DFT results

Te8TiVZr2 (C2/m) by r2SCAN+D3(BJ) -> density of states within about 0.4 eV of the Fermi level 0.395 states/eV per atom, spin polarisation near the Fermi level 37.74 %, largest spin moment on one atom 1.782 μB
LaN4Ta2 (Cmcm), V_N× center (next to 2 Ta), 42-atom cell by PBEsol -> density of states within about 0.4 eV of the Fermi level 0.229 states/eV per atom